Computed values

According to r2SCAN meta-GGA, the 197Au Mössbauer spectrum of monoclinic AuPtPd$_{3}$ (P2$_{1}$/c) has a Mössbauer quadrupole splitting of gold of -0.12 mm/s, an Au-site V$_{zz}$ of -1.10 ×10²¹ V/m² and an EFG asymmetry parameter η at the Au site of 0.60.
According to r2SCAN+rVV10 with HSE06 band edges, N vacancy in Ba3Sr3Sb2N2 (P63/mmc) (remark: further charges may be stable) has a (+3/+2) level relative to the valence band maximum of 0.11 eV and a (+2/+1) level's depth below the conduction band minimum of 0.18 eV.
According to r2SCAN meta-GGA, Al2CS (P-4m2) (remark: signs depend on the cell's orientation) has a r$_{51}$^ion of 0.44 pm/V and a r$_{13}$^ion of 0.47 pm/V.
According to r2SCAN meta-GGA, rhombohedral V$_{2}$CSe$_{2}$ (R$\bar{3}$m) (remark: The state that began with all its spins parallel has lost its moments, and lies 0.8 meV per spin above this order in r2SCAN+rVV10, which is far less than parallel spins do in the model. So its spins don't follow the model, and none of these values can be relied on) has an AFM–PM transition temperature T$_{N}$ of 36 K, a mean-field transition temperature T$_{MF}$ of 58 K, an asymptotic Curie temperature of -85 K, a width of the magnon spectrum of 161 meV and a maximum spin-wave velocity of 100 km/s.